DFT results

Rb-[Al]FER (0 Ge) was studied in PBE-D4, where its N2 binding strength equals 22.3 kJ/mol, its CO2 binding strength equals 38.7 kJ/mol and its pore limiting diameter equals 4.0 Å.